First-principles data

gamma-Ag5Zn8, cadmium substituting for zinc (12-fold site), 1 in 16 by DFT (LDA) (remark: doubtful: it includes the strain energy of another functional's geometry) -> substitution energy 0.13 eV